Simulation summary

With r2SCAN+rVV10, we obtain for a neutral silicon vacancy (6-fold site) in Hf2ZrNi4Si4 (C2/m) (33 atoms per supercell, pure elements as reference) (remark: doubtful: a label or description may not fit the structure that was computed) a ΔEf of 3.72 eV.
With PET-OMAD-S (machine-learned potential), we obtain for a neutral aluminum vacancy in PtNi3Al4 (I4/mmm) (32 atoms per supercell, pure elements as reference) a ΔEf of 2.08 eV.
With HSE06 hybrid DFT, we obtain for a neutral ruthenium-on-molybdenum antisite in WMo2Ru5 (Fmm2) (32 atoms per supercell, pure elements as reference) (remark: doubtful: it includes the strain energy of another functional's geometry) a ΔEf of -0.14 eV.
Calculations on a neutral Cu vacancy in RbCuC2 (P42/mmc) (32-atom cell, from the pure elements) with MACE-MPA-0 (machine-learned potential) yield a ΔEf of 2.11 eV.
With r2SCAN+rVV10, we obtain for a neutral germanium-on-nickel antisite (next to 1 Ge, 4 Ni and 5 Si) in Ni3GeSi2 (P21/m) (24 atoms per supercell, pure elements as reference) a ΔEf of 3.90 eV.
Calculations on a neutral molybdenum vacancy (site 1 of 2) in BaMoO3 (R-3m) (30 atoms per supercell, pure elements as reference) with r2SCAN+D3(BJ) yield a ΔEf of -0.55 eV.
With DFT-LDA, we obtain for a neutral copper-on-aluminum antisite in YCu3Al2 (P6/mmm) (36 atoms per supercell, pure elements as reference) (remark: doubtful: it includes the strain energy of another functional's geometry) a ΔEf of 0.76 eV.
With HSE06 hybrid DFT, we obtain for a neutral copper vacancy (next to 8 Cu and 4 Ni) in NiCu4 (I4/mmm) (in the nickel-rich limit, using a cell of 25 atoms) (remark: doubtful: it includes the strain energy of another functional's geometry) a ΔEf of 1.30 eV.
Calculations on a neutral S vacancy (site 2 of 2) in AgS2 (P2/c) (24-atom cell, S-rich) with DFT (PBEsol) yield a ΔEf of 1.23 eV.
With r2SCAN+SOC, we obtain for a neutral zirconium vacancy (next to 12 Zr) in Zr6AuAg (I4/mmm) (32 atoms per supercell, pure elements as reference) (remark: doubtful: it includes the strain energy of another functional's geometry) a ΔEf of 3.42 eV.
Calculations on a neutral tungsten vacancy in W3Ni2N (P4132) (24 atoms per supercell, pure elements as reference) with DFT (PBEsol) yield a ΔEf of 2.40 eV.
Calculations on a neutral titanium vacancy (site 2 of 2) in ZrTi2SnS8 (P3m1) (36 atoms per supercell, pure elements as reference) with DFT-LDA (remark: doubtful: it includes the strain energy of another functional's geometry) yield a ΔEf of 4.85 eV.
With r2SCAN meta-GGA, we obtain for a neutral S vacancy (site 3 of 3) in La3CoGaS7 (P63) (24-atom cell, from the pure elements) a ΔEf of 3.04 eV.
Calculations on a neutral tin vacancy (site 2 of 3) in AuSn4Sb3 (Pmn21) (32 atoms per supercell, pure elements as reference) with DFT (PBEsol) (remark: doubtful: a label or description may not fit the structure that was computed) yield a ΔEf of 0.89 eV.
With PET-OMat-S (machine-learned potential), we obtain for a neutral lithium interstitial in Ga2AlB5N8 (Pm) (32 atoms per supercell, pure elements as reference) a ΔEf of 1.51 eV.
Calculations on a neutral O vacancy (next to 2 Si) in SnGeSi2O8 (P2/m) (48-atom cell, from the pure elements) with HSE06 hybrid DFT (remark: doubtful: it includes the strain energy of another functional's geometry) yield a ΔEf of 4.23 eV.
With DFT (PBEsol), we obtain for a neutral phosphorus vacancy in In2PAs (P3m1) (36 atoms per supercell, pure elements as reference) (remark: doubtful) a ΔEf of 2.26 eV.
Calculations on a neutral magnesium-on-tin antisite in MgZr2Sn (I4/mmm) (36 atoms per supercell, pure elements as reference) with HSE06 hybrid DFT (remark: doubtful: it includes the strain energy of another functional's geometry) yield a ΔEf of 2.18 eV.
With PET-OMAD-S (machine-learned potential), we obtain for a neutral aluminum-on-platinum antisite in Ca2PtAl3 (P63/mmc) (36 atoms per supercell, pure elements as reference) a ΔEf of 2.38 eV.
With vdW-DF-cx, we obtain for a neutral tantalum vacancy in TaSnSe2 (P63/mmc) (32 atoms per supercell, pure elements as reference) (remark: doubtful: it includes the strain energy of another functional's geometry) a ΔEf of 3.49 eV.
Calculations on a neutral H interstitial in BaMgAsH (P4/nmm) (32-atom cell, from the pure elements) with r2SCAN+D3(BJ) (remark: doubtful: it includes the strain energy of another functional's geometry) yield a ΔEf of 1.29 eV.
Calculations on a neutral aluminum vacancy (site 1 of 6) in Ta2NbNi3Al6 (Cm) (36 atoms per supercell, pure elements as reference) with r2SCAN meta-GGA yield a ΔEf of 2.04 eV.
With HSE06 hybrid DFT, we obtain for a neutral phosphorus-on-ruthenium antisite (11-fold site) in YRu6P4 (P-6m2) (33 atoms per supercell, pure elements as reference) (remark: doubtful: it includes the strain energy of another functional's geometry) a ΔEf of 1.63 eV.
With TPSS, we obtain for a neutral arsenic vacancy in SrAs (Immm) (in the strontium-rich limit, using a cell of 32 atoms) (remark: doubtful: it includes the strain energy of another functional's geometry) a ΔEf of -0.46 eV.
With r2SCAN+SOC, we obtain for a neutral Ta interstitial in Ta4Nb2C3 (P31m) (27-atom cell, from the pure elements) (remark: doubtful: it includes the strain energy of another functional's geometry) a ΔEf of 8.59 eV.
With HSE06 hybrid DFT, we obtain for a neutral copper-on-zirconium antisite (20-fold site) in ZrCu3 (C2/m) (in the zirconium-rich limit, using a cell of 36 atoms) (remark: doubtful: it includes the strain energy of another functional's geometry) a ΔEf of 1.14 eV.
Calculations on a neutral oxygen vacancy (site 1 of 3) in bilayer manganite Sr2LaMn2O7 (48 atoms per supercell, pure elements as reference) with r2SCAN meta-GGA (remark: doubtful) yield a ΔEf of 3.74 eV.
With DFT (PBEsol), we obtain for a neutral gallium vacancy (next to 6 Fe, 7 Ga and 1 Zr) in ZrFe5Ga7 (C2) (26 atoms per supercell, pure elements as reference) (remark: doubtful: it relaxed to a cell whose proportions differ from the given one's by over 8%) a ΔEf of 1.86 eV.
With r2SCAN meta-GGA, we obtain for a neutral Y vacancy (next to 4 Ge and 3 Pd) in Y4Pd3Ge (Pmm2) (32-atom cell, from the pure elements) a ΔEf of 3.41 eV.
With PET-OMAD-S (machine-learned potential), we obtain for a neutral antimony-on-arsenic antisite in Ga4AsSb3 (P-4m2) (32 atoms per supercell, pure elements as reference) a ΔEf of 0.26 eV.
Calculations on a neutral indium-on-antimony antisite (site 2 of 3) in In5AlAs3Sb3 (P3m1) (36 atoms per supercell, pure elements as reference) with vdW-DF2 (remark: doubtful: it includes the strain energy of another functional's geometry) yield a ΔEf of 0.98 eV.
Calculations on a neutral Al-on-Au antisite in HfAuAl (P-6m2) (36-atom cell, from the pure elements) with HSE06 hybrid DFT (remark: doubtful: it includes the strain energy of another functional's geometry) yield a ΔEf of 0.19 eV.